Task: estimate the r²SCAN+rVV10 result for Cr2Se2IBr (Imm2).
Answer: calculated density 5.15 g cm⁻³, energy relative to the most stable decomposition products 20 meV atom⁻¹ and cohesive energy of the solid 3.47 eV per atom

Q: What does r²SCAN give for FeGa2Al (Cmmm)?
A: The calculated density is 5.98 g cm⁻³, the energy relative to the most stable decomposition products is 0 meV atom⁻¹ and the cohesive energy of the solid is 3.63 eV per atom.